formula & space group & system & functional & remark & result \\
\hline
Rh$_{2}$B(010) & Pnma & 3.8 Å thick film & SG4 & - & average DOS within approximately ±0.2 eV of the Fermi level 1.466 states/eV per atom \\
Ti$_{4}$MnBi$_{2}$(100) & I4/mcm & 10.4 Å thick film & PBEsol & - & average DOS within approximately ±0.2 eV of the Fermi level 0.997 states/eV per atom; spin polarization near E$_{F}$ 9.61 %; maximum spin magnetic moment on a single atom 0.274 μ_B \\
rutile-type PdF2 & P42/mnm & (001) surface, 8.7 Å film & PBEsol & - & average DOS within approximately ±0.2 eV of the Fermi level 0.824 states/eV per atom \\
Ba$_{2}$Al(10$\bar{1}$0) & P$\bar{6}$2m & 22.7 Å thick film & LDA & - & average DOS within approximately ±0.2 eV of the Fermi level 1.007 states/eV per atom \\
W2Mo & I4/mmm & - & PBEsol & - & average DOS within approximately ±0.2 eV of the Fermi level 0.510 states/eV per atom; Fermi velocity averaged over the Fermi surface 7.263 10⁵ m/s \\
Ag$_{4}$Al$_{7}$(100) & C2/m & 9.1 Å thick film & LDA & - & average DOS within approximately ±0.2 eV of the Fermi level 0.315 states/eV per atom \\
FeNbGe$_{2}$(100) & P4/nmm & 3.6 Å thick film & HSE06 & - & average DOS within approximately ±0.2 eV of the Fermi level 0.309 states/eV per atom; spin polarization near E$_{F}$ 2.70 %; maximum spin magnetic moment on a single atom 2.723 μ_B \\
HfPdCu & I4mm & - & HSEsol & - & average DOS within approximately ±0.2 eV of the Fermi level 0.287 states/eV per atom; Fermi velocity averaged over the Fermi surface 6.510 10⁵ m/s \\
Hf$_{6}$FeNi & I4/mmm & - & r2SCAN & - & average DOS within approximately ±0.2 eV of the Fermi level 0.970 states/eV per atom \\
Zr$_{4}$CuSe$_{4}$S$_{4}$(001) & F$\bar{4}$3m & 15.6 Å thick film & r2SCAN & - & average DOS within approximately ±0.2 eV of the Fermi level 0.249 states/eV per atom \\
Ag$_{8}$Sn$_{3}$(100) & C2/m & 9.1 Å thick film & optB88-vdW & doubtful & average DOS within approximately ±0.2 eV of the Fermi level 0.367 states/eV per atom \\
CrP2 & C2/m & (100) surface, 14.1 Å film & MS1 & - & average DOS within approximately ±0.2 eV of the Fermi level 0.310 states/eV per atom \\
Cu$_{8}$Ge & I4/mmm & - & LDA & - & average DOS within approximately ±0.2 eV of the Fermi level 0.286 states/eV per atom \\
InBSb$_{2}$ & P3m1 & - & r2SCAN+D3(BJ) & - & average DOS within approximately ±0.2 eV of the Fermi level 0.203 states/eV per atom; Fermi velocity averaged over the Fermi surface 4.394 10⁵ m/s \\
CaZn$_{2}$AlSi & I$\bar{4}$m2 & - & TASK & - & average DOS within approximately ±0.2 eV of the Fermi level 0.173 states/eV per atom \\
Mn$_{2}$Rh$_{6}$B(111) & Fm$\bar{3}$m & 8.9 Å thick film & PBEsol & - & average DOS within approximately ±0.2 eV of the Fermi level 1.224 states/eV per atom; spin polarization near E$_{F}$ 27.72 %; maximum spin magnetic moment on a single atom 3.917 μ_B \\